Calculated properties

We ran DD-r2SCANH with spin-orbit coupling on LaTeCl (Pnma) and found that its excess of the smallest direct bandgap over the fundamental bandgap at the DD-r2SCANH level is 0.00 eV.
We ran r2SCAN on a V_N^{×} center in B9C3N8 (Pm) (N-rich conditions) and found that its defect formation enthalpy ΔHf is 5.9 eV.
We ran r2SCAN+U+rVV10 on Y2Mo2O7 (I41/a) and found that its maximum magnetic moment on an individual atom is 1.14 Bohr magnetons, its magnetic polarization J is 0.34 T and its magnetic energy difference ΔE = E_other − EFM (lowest-energy other order) is 9 meV per magnetic atom.
When La3CBi (Pm-3m) is calculated with r2SCAN+rVV10, harmonic, the lowest optical phonon frequency ω_opt(Γ) in r2SCAN (< 0 if imaginary) is 76 cm⁻¹, the highest zone-centre mode frequency from r²SCAN, neglecting LO–TO splitting is 260 cm⁻¹, the minimum r2SCAN phonon frequency at cell-doubling zone-boundary points (negative if imaginary) is -21 cm⁻¹, the r2SCAN most negative phonon frequency (0 if no imaginary modes) is -21 cm⁻¹ and the highest lattice vibrational frequency from the r2SCAN meta-GGA is 373 cm⁻¹.
When Hf6In3N4 (R3m) is calculated with r2SCAN, the cohesive energy is 6.19 eV/atom and the density of states at the Fermi energy is 0.442 per eV per atom.
When Hf2Y9N13 (P4/mmm) is calculated with r2SCAN, the ⟨γ⟩_Wulff is 0.77 J m-2, the area fraction of the dominant facet family in the Wulff shape is 56 %, the flatness of the Wulff polyhedron is 1.59, the Wulff shape elongation is 1, the Wulff crystal sphericity is 0.79 and the energy of formation for a particle 5 nanometres in size is -1.607 eV/atom.
We ran r2SCAN on V4C3N (R-3m) and found that its V/N is 9 A^3/atom.
When the (010) surface of Ni4B3 (P21/c) (no spin) is calculated with r2SCAN, the surface energy σ is 2.3 J m-2.
We ran r2SCANh on SnCu16Sr7O24 (Pmm2) and found that its maximum magnetic moment on an individual atom is 0.63 Bohr magnetons and its magnetic polarization J is 0.00 T.
When ZnHoPO(0001) surface (R-3m) (against: TiO2) is calculated with r2SCAN+rVV10 (remark: 4f levels left out), the semilocal ionization energy is 4.34 eV and the electron affinity at the semilocal level is 2.93 eV.
We ran r2SCAN on Sn2Hf3O8(001) surface (P21/c) and found that its surface energy σ is 1.2 J m-2.
We ran r2SCAN+rVV10 on the (121) surface of AuCd4 (I4/m) and found that its work function Φ is 4.3 eV.
When ordered Mg0.5Zn0.5O (P4/nmm) is calculated with r2SCAN, the V/N is 10 A^3/atom.
We ran a calculation of effective masses (r2SCAN on HSE06's structure, without spin-orbit coupling) on SnHfPb2O6 (R3) and found that its electron effective mass for density of states calculations is 0.81 m0, its hole DOS mass is 3.60 m0, its direction-averaged hole mass is 1.28 m0, its minimum CB to CB+1 separation ΔE_min around the CBM is 1.47 eV, its minimum directional electron effective mass is 0.38 m0 and its electron effective mass in the heaviest direction is 0.39 m0.
When Cd8Ag6Pt3Ba2(12-32) surface (R-3m) is calculated with r2SCAN, the surface energy σ is 0.8 J m-2.
When HfCa2SiO6 (P21/c) is calculated with r2SCAN, the net spin moment is 0.0 Bohr magnetons per atom.